Q: What does r2SCAN give for Hf$_6$MnIn$_2$ (P$\bar{6}$2m, no. 189)?
A: The net magnetic moment is 0.00 μB/atom.

Q: What does r2SCAN give for Na$_2$GaBS$_4$ (I$\bar{4}$, no. 82)?
A: The electron mass (in the ab plane) is 0.63 m_e and the electron mass (along c) is 0.66 m_e.